The reaction Ga(N2H4)* + 3 F* → Ga vacancy + GaF3(N2H4)(g) at a top Ga atom (originally bonded to 5 F) on GaF3(01-12) surface at its five-coordinated site (2.01 nm² supercell) was studied in HSE06-D3(BJ)//r2SCAN+rVV10 (remark: not checked against measurements), where its desorption energy of the etch product equals 4.99 eV. Within HSE06-D3(BJ)//r2SCAN+rVV10, the reaction Al(CH3COO)2* + F* → Al vacancy + AlF(CH3COO)2(g) at a top Al atom (originally bonded to 3 F and 3 O) on fluorinated α-Al2O3(0001) with 10.2 F/nm² (with surface reconstruction, 1.37 nm² surface cell) (remark: not checked against measurements; the surface has many rebuilt forms, and lower ones may exist) is found to have a desorption energy of the etch product of 6.17 eV. The reaction AlBr* + 2 F* → Al vacancy + AlF2Br(g) at a top Al atom (originally bonded to 6 F) on 6-coordinate surface site on α-AlF3(01-12) (1.92 nm² supercell) was studied in HSE06-D3(BJ)//r2SCAN+rVV10 (remark: not checked against measurements), where its desorption energy of the etch product equals 5.20 eV.